Simulation summary

Be3 Cd1 Hg1 Se5 (No. 44), +2.4% strain applied along the [100] axis by MACE-MPA-0+D3(BJ) (machine-learned potential) => volume 21.3 Å³ per atom